Task: estimate the PET-OMat-S (machine-learned potential) result for cubic Mg2TlIn in F-43m.
Answer: lowest optical phonon at the zone centre (negative if imaginary) 70.55 cm⁻¹

Task: estimate the DFT-PBEsol result for hexagonal YSc in P-6m2.
Answer: lowest optical phonon at the zone centre (negative if imaginary) 113.6 cm⁻¹

Task: estimate the MACE-MPA-0 (machine-learned potential) result for willemite-II Si3N4 in I-43d.
Answer: lowest optical phonon at the zone centre (negative if imaginary) 274.6 cm⁻¹

Task: estimate the PBE+D3(BJ) result for hexagonal tungsten disulphide (WS2) in P6_3/mmc (ε_[11-20] = +1%, uniaxial).
Answer: lowest optical phonon at the zone centre (negative if imaginary) 28.68 cm⁻¹

Task: estimate the SevenNet-0 (machine-learned potential) result for rhombohedral lithium selenogallate (LiGaSe2) in R3m.
Answer: lowest optical phonon at the zone centre (negative if imaginary) 49.64 cm⁻¹

Task: estimate the vdW-DF-cx result for hexagonal ZrMoN2 in P-6m2.
Answer: lowest optical phonon at the zone centre (negative if imaginary) 122.3 cm⁻¹

Task: estimate the MACE-MPA-0+D3(BJ) (machine-learned potential) result for orthorhombic aluminum thiophosphate (AlPS4) in I222 ((001) biaxial strain, ε_∥ = +2.4%, ε_⊥ = 0) (remark: doubtful: it relaxed to a cell whose proportions differ from the given one's by over 8%).
Answer: lowest optical phonon at the zone centre (negative if imaginary) 55.20 cm⁻¹

Q: What does DFT-r2SCAN give for GaAl2P3 in P3m1 (-2.4% biaxial strain in the (0001) plane)?
A: The lowest optical phonon at the zone centre (negative if imaginary) is 86.06 cm⁻¹ and the mean electronic relative permittivity is 7.929.

Task: estimate the PET-MAD-S 1.6 (machine-learned potential) result for hexagonal-diamond Ge in P63/mmc.
Answer: lowest optical phonon at the zone centre (negative if imaginary) 60.46 cm⁻¹

Measurements on unstrained PbTiO3 (P4mm) find an electronic permittivity of 6.25. Measurements on unstrained PbTiO3 (tetragonal, P4mm) find a refractive index of 2.75 (at 589 nm).
Task: estimate the DFT-PBE result for tetragonal perovskite lead titanium oxide ((001) biaxial strain, ε_∥ = +1%, ε_⊥ = 0).
Answer: lowest optical phonon at the zone centre (negative if imaginary) 92.17 cm⁻¹, mean electronic relative permittivity 6.049, long-wavelength refractive index (mean over directions) 2.459 and birefringence (extraordinary less ordinary index) -0.067

Task: estimate the non-SCC DFTB (tight binding) result for 4H-SiC in P63mc (+2.4% biaxial strain in the (0001) plane).
Answer: lowest optical phonon at the zone centre (negative if imaginary) 188.7 cm⁻¹

Task: estimate the DFT (LDA) result for a sheet of Al2SeS.
Answer: lowest optical phonon at the zone centre (negative if imaginary) 70.23 cm⁻¹

Task: estimate the PET-OMat-S (machine-learned potential) result for monoclinic Ga5AlAs6 in Cm.
Answer: lowest optical phonon at the zone centre (negative if imaginary) 55.76 cm⁻¹

Q: What does DFT-PBE give for cubic potassium cadmium trichloride (KCdCl3) in Pm-3m?
A: The lowest optical phonon at the zone centre (negative if imaginary) is -27.89 cm⁻¹.

Task: estimate the DFT-PBE result for orthorhombic Cd2SeS in Pmn2_1 ((001) in-plane biaxial strain of +1.5%).
Answer: lowest optical phonon at the zone centre (negative if imaginary) 38.42 cm⁻¹

Q: What does DFT-PBE give for trigonal copper aluminum telluride (CuAlTe2) in P3m1 ((0001) biaxial strain, ε_∥ = -3%, ε_⊥ = 0)?
A: The lowest optical phonon at the zone centre (negative if imaginary) is 32.45 cm⁻¹.

Task: estimate the DFT (LDA) result for tetragonal hafnium titanate (HfTiO4) in I-4m2 (remark: doubtful).
Answer: lowest optical phonon at the zone centre (negative if imaginary) -46.31 cm⁻¹

Q: What does DFT-PBE give for orthorhombic TiV in Cmmm (in the TiNb lattice)?
A: The lowest optical phonon at the zone centre (negative if imaginary) is -72.40 cm⁻¹.

Q: What does DFT-PBE give for tetragonal PtAu in P4/mmm?
A: The lowest optical phonon at the zone centre (negative if imaginary) is 94.54 cm⁻¹.

Q: What does PBE+D3(BJ) give for tetragonal palladium diarsenide (PdAs2) in I4/mmm ((001) in-plane biaxial strain of +1.2%)?
A: The lowest optical phonon at the zone centre (negative if imaginary) is 25.63 cm⁻¹.

Q: What does DFT-PBE give for rhombohedral Al2CS in R3m (ε_[11-20] = +2%, uniaxial)?
A: The lowest optical phonon at the zone centre (negative if imaginary) is 146.8 cm⁻¹.

Task: estimate the DFT-PBEsol result for monoclinic Al8As7Sb in Pm.
Answer: lowest optical phonon at the zone centre (negative if imaginary) 52.32 cm⁻¹

Task: estimate the PET-MAD-S 1.6+D3(BJ) (machine-learned potential) result for 1T-hafnium diselenide ((0001) in-plane biaxial strain of -3%).
Answer: lowest optical phonon at the zone centre (negative if imaginary) 110.6 cm⁻¹

Q: What does DFT-PBE give for tetragonal SnCO4 in I-4 ((001) biaxial strain, ε_∥ = +2.4%, ε_⊥ = 0)?
A: The lowest optical phonon at the zone centre (negative if imaginary) is 143.7 cm⁻¹, the mean electronic relative permittivity is 3.404, the long-wavelength refractive index (mean over directions) is 1.845 and the birefringence (extraordinary less ordinary index) is 0.002.